DFT (PBEsol) gives BaO4Br2 in Ccce an enthalpy of formation of -0.9 eV/atom.
DFT (PBEsol) gives B19 VPt in Pmma an enthalpy of formation of -0.6 eV/atom.